Calculated properties

We ran LDA on zinc-blende AlP in No. 216 (-1.6% biaxial strain in the (001) plane) and found that its hole effective mass (harmonic mean over directions) is 0.347 m_e.